Computed values

crystal  symmetry  case  theory  remark  result  observed
tetragonal MnAl2Te4  I-42m  +1.12% [001]/[110] shear strain  r²SCAN+rVV10  -  largest atomic spin magnetic moment 4.467 Bohr magnetons; strain energy Es 0.250 meV atom⁻¹; shear component of the stress tensor 0.230 GPa  -
tetragonal MnGa2O4  I-4  -  mBJ  -  largest atomic spin magnetic moment 4.504 Bohr magnetons  MnGa2O4 (spinel, Fd-3m): ordered moment = 3.6 μB (for Mn, Mn2+ on tetrahedral A sites, neutron diffraction)
orthorhombic CuSiO3  Pmma  uniaxial [010] strain of +1.5%  LC-ωPBE  not the ground state  largest atomic spin magnetic moment 0.771 Bohr magnetons  -
trigonal Hf2VSSe5  P3m1  cell parameters taken from Hf2SnSSe5  HSE06  -  largest atomic spin magnetic moment 1.358 Bohr magnetons  -
rhombohedral InNiF6  R-3  -  r²SCAN  -  largest atomic spin magnetic moment 2.248 Bohr magnetons  -
OsNO2F6  Cmmm  at 6 GPa  rVV10  doubtful: differences from other cells or methods may come from unequal k-meshes, smearings or other settings  largest atomic spin magnetic moment 1.601 Bohr magnetons  -
cubic BaSrNi2O6  Fm-3m  -  rev-vdW-DF2+SOC  -  largest atomic spin magnetic moment 0.418 Bohr magnetons; maximum absolute m_orb over all atomic sites 0.062 Bohr magnetons  -
TiV3O6  R3  -  HISS  -  largest atomic spin magnetic moment 2.300 Bohr magnetons  -
VSnS3Se  P3m1  -  HSE06+D3(BJ)  -  largest atomic spin magnetic moment 1.650 Bohr magnetons  -
tetragonal NaTbO2  I4_1/amd  -  r²SCAN  -  largest atomic spin magnetic moment 5.884 Bohr magnetons  -
triclinic CuGeF6  P-1  biaxially strained by -0.5% in the (001) plane  r²SCAN+rVV10  -  largest atomic spin magnetic moment 0.823 Bohr magnetons  -
Ce3Ni2O6  I4/mmm  -  PBEsol  -  largest atomic spin magnetic moment 0.529 Bohr magnetons  -
orthorhombic GdScO3  Pnma  uniaxial [100] strain of +2%  HSE06  -  largest atomic spin magnetic moment 6.931 Bohr magnetons; strain energy Es 3.823 meV atom⁻¹; uniaxial stress (tension positive) 4.913 GPa  -
rhombohedral NiSiO3  R3c  -  PBEsol+SOC  -  largest atomic spin magnetic moment 1.521 Bohr magnetons; maximum absolute m_orb over all atomic sites 0.122 Bohr magnetons  -
rhombohedral ZnCrF6  R-3  -  LDA+SOC  -  largest atomic spin magnetic moment 1.866 Bohr magnetons; maximum absolute m_orb over all atomic sites 0.110 Bohr magnetons  -
tetragonal Ba3Ti2S6  I4/mmm  -  HSE06  -  largest atomic spin magnetic moment 0.783 Bohr magnetons  -